DFT results

ordered InCl0.5I0.5 (space group Amm2), (001) biaxial strain, ε∥ = +3.6%, ε⊥ = 0; GLLB-SC; electron band mass 0.34 mₑ